Formula	Symmetry	System	Theory	Remark	Result
pucherite (bismuth orthovanadate)	-	vanadium on the Bi site	r2SCAN with HSE06 band edges	further charges may be stable	ε(+2/+1) − Ev 1.68 eV; Ec − ε(+2/+1) 2.05 eV; ε(+1/0) − Ev 2.39 eV; Ec − ε(+1/0) 1.35 eV; ε(0/-1) − Ev 2.87 eV; Ec − ε(0/-1) 0.87 eV
IrDyGe	#62	-	r2SCAN	-	principal EFG component Vzz at the Ir site 14.0 ×10²¹ V/m²; asymmetry parameter of the electric field gradient at Ir 0.89; magnitude of CQ(Ir) 275 MHz; Ir NQR frequency ν_NQR (highest line) 155 MHz
Al₂Ir₂Sr	#139	193Ir Mössbauer spectrum	r2SCAN	-	Ir quadrupole splitting -1.18 mm/s; principal EFG component Vzz at the Ir site -7.65 ×10²¹ V/m²; asymmetry parameter of the electric field gradient at Ir 0.00
hafnium pentatelluride	#63	hole-type charge carriers	r2SCAN + SOC	The undoped crystal's own electrons and holes change the coefficient by 10 μV/K or more up to 10¹⁹ per cm³ at 300 K, up to 10²⁰ at 600 K and up to 10²⁰ at 900 K, and the second set's often at heavier doping and lower temperature too. Those values, of which some even have their sign reversed, hang on the overlap, and on giving electrons and holes the same relaxation time. r2SCAN can close a real gap. HSE06 gives these bands a gap of 0.06 eV	thermoelectric power (TEP) at 900 K with doping of 1e+18 per cubic centimetre -49 μV/K; thermoelectric power (TEP) at 900 K with doping of 1e+19 per cubic centimetre -39 μV/K
MgS	R3m	electrons	HSE06 + SOC	-	peak τ-scaled power factor σS²/τ at 300 K 2.6 ×10¹⁰ W/(m K² s); peak τ-scaled power factor σS²/τ at 600 K 11 ×10¹⁰ W/(m K² s); peak τ-scaled power factor σS²/τ at 900 K 22 ×10¹⁰ W/(m K² s)
ferroelectric orthorhombic zirconium oxide	-	Cu replacing Zr	r2SCAN with HSE06 band edges	further charges may be stable	ε(-2/-3) − Ev 3.69 eV
PtLa₂Sr	#166	-	r2SCAN	-	magnitude of CQ(La) 3.98 MHz; La NQR frequency ν_NQR (highest line) 0.852 MHz; principal EFG component Vzz at the Pt site -1.59 ×10²¹ V/m²; asymmetry parameter of the electric field gradient at Pt 0.00
R3c BiAlO₃(112̄0)/F4̄3m AlP(110) heterojunction	-	-	r2SCAN+rVV10 with HSE06 band edges	-	ΔEc (BiAlO₃ relative to AlP) -0.49 eV
CdHg₄S₅	#156	-	r2SCAN + SOC	The undoped crystal's own electrons and holes change the coefficient by 10 μV/K or more up to 10¹⁹ per cm³ at 300 K, up to 10²⁰ at 600 K and up to 10²⁰ at 900 K, and the second set's often at heavier doping and lower temperature too. Those values, of which some even have their sign reversed, hang on the gap, and on giving electrons and holes the same relaxation time. r2SCAN usually makes a gap too narrow	σcc/τ at zero doping and T = 300 K 0.16 ×10¹⁸ per Ω m s; σcc/τ at zero doping and T = 600 K 0.64 ×10¹⁸ per Ω m s; σcc/τ at zero doping and T = 900 K 1.1 ×10¹⁸ per Ω m s
ZnK₂Te₂	#72	-	r2SCAN+rVV10 and r2SCAN	-	electron-polaron mass m_pol 1.5 m0; effective mass of the hole polaron 2.9 m0
hafnium silicon telluride	#129	-	HSE06 + SOC	-	intrinsic Seebeck coefficient at 600 K with DOS scattering 6 μV/K
ZrSc₃	#25	-	r2SCAN	-	interstitial electron count per f.u. 0.16
PtIrMg₂	#123	193Ir Mössbauer spectrum	r2SCAN	-	Ir quadrupole splitting -0.17 mm/s
Au₂Ag₃Mg₂	#12	-	r2SCAN	-	magnitude of CQ(Au) 76.0 MHz; Au NQR frequency ν_NQR (highest line) 40.2 MHz
AlPt₄Ni₃	#139	-	r2SCAN + SOC	-	MCA constant -6.98 MJ/m³; anisotropy energy E_ani -1.6 meV per magnetic atom
PtRhFeW	#119	-	r2SCAN	-	principal EFG component Vzz at the W site 2.15 ×10²¹ V/m²
PbB₅O₇F₃	#36	-	r2SCAN	-	square root of the per-axis mean-square displacement (MSD) of Pb at 0 K 0.035 Å; square root of the per-axis mean-square displacement (MSD) of B at 0 K 0.054 Å; square root of the per-axis mean-square displacement (MSD) of O at 0 K 0.058 Å; square root of the per-axis mean-square displacement (MSD) of F at 0 K 0.068 Å
Sr2AuGa	P21/m	197Au Mössbauer spectrum	r2SCAN	-	Au quadrupole splitting -4.02 mm/s; principal EFG component Vzz at the Au site -37.3 ×10²¹ V/m²; asymmetry parameter of the electric field gradient at Au 0.33
In₂PtTi	#63	-	r2SCAN	-	principal EFG component Vzz at the Pt site 21.1 ×10²¹ V/m²; asymmetry parameter of the electric field gradient at Pt 0.46
Ga₂PdBa₈	#12	-	r2SCAN	-	principal EFG component Vzz at the Pd site 3.54 ×10²¹ V/m²; asymmetry parameter of the electric field gradient at Pd 0.51; magnitude of CQ(Pd) 56.4 MHz; Pd NQR frequency ν_NQR (highest line) 16.2 MHz; principal EFG component Vzz at the Ga site -4.25 ×10²¹ V/m²; asymmetry parameter of the electric field gradient at Ga 0.75
Zr2Ir2Ga	C2/c	-	r2SCAN	-	principal EFG component Vzz at the Ir site 32.7 ×10²¹ V/m²; asymmetry parameter of the electric field gradient at Ir 0.88
CaSr₄O₅	#87	N replacing O, crystallographic site 2b, atomic coordinates (0, 0, 0.5)	r2SCAN with HSE06 band edges	-	number of singly occupied orbitals in the +1 charge state 2; number of singly occupied orbitals in the 0 charge state 1; number of singly occupied orbitals in the -1 charge state 0.00
FeMnV₆	#123	-	r2SCAN + SOC	-	orbital moment per Mn atom (M ∥ c) 0.005 μB; orbital moment per Fe atom (M ∥ c) 0.033 μB; manganese orbital moment m_orb for S ∥ a 0.005 μB; iron orbital moment m_orb for S ∥ a 0.032 μB
Ba3InRu2O9	P63/mmc	-	r2SCAN + SOC	-	orbital moment per Ru atom (M ∥ c) -0.015 μB; ruthenium orbital moment m_orb for S ∥ a 0.018 μB
Y5Au2	C2/c	197Au Mössbauer spectrum	r2SCAN	-	Au quadrupole splitting 2.25 mm/s; principal EFG component Vzz at the Au site 19.2 ×10²¹ V/m²; asymmetry parameter of the electric field gradient at Au 0.81
Cu2MgSn3S8	R-3m	holes	HSE06 + SOC	-	thermoelectric power (TEP) at 600 K with doping of 1e+18 per cubic centimetre 754 μV/K; thermoelectric power (TEP) at 600 K with doping of 1e+19 per cubic centimetre 556 μV/K; thermoelectric power (TEP) at 600 K with doping of 1e+20 per cubic centimetre 358 μV/K; thermoelectric power (TEP) at 600 K with doping of 1e+21 per cubic centimetre 164 μV/K
Co₇V	#187	-	r2SCAN	-	C12 176 GPa; C44 95.0 GPa
Zr₃HfO₈	#1	Nb replacing Zr, 1a position (0.53, 1.0, 0.5), optimal growth conditions for forming this defect	r2SCAN with HSE06 band edges	-	defect formation enthalpy with the Fermi energy at midgap -0.69 eV
HgAgRbCl₅	#15	-	r2SCAN+rVV10	-	principal EFG component Vzz at the Hg site -51.4 ×10²¹ V/m²; asymmetry parameter of the electric field gradient at Hg 0.06; magnitude of CQ(Hg) 481 MHz; Hg NQR frequency ν_NQR (highest line) 241 MHz
Sn₄Cu₃IrLa₂	#115	193Ir Mössbauer spectrum	r2SCAN	-	Ir quadrupole splitting -1.69 mm/s; principal EFG component Vzz at the Ir site -10.9 ×10²¹ V/m²; asymmetry parameter of the electric field gradient at Ir 0.00
AlGaS₃	#9	-	r2SCAN	-	Ga a-axis RMS displacement at 298 K 0.102 Å; rms displacement of Ga along the b axis at 298 K 0.098 Å; u_rms,∥c(Ga, 298 K) 0.092 Å; Al a-axis RMS displacement at 298 K 0.097 Å; rms displacement of Al along the b axis at 298 K 0.098 Å; u_rms,∥c(Al, 298 K) 0.093 Å
sillenite-type Bi₁₂GeO₂₀	-	vanadium replacing Ge	r2SCAN with HSE06 band edges	further charges may be stable	Ec − ε(+1/0) 0.49 eV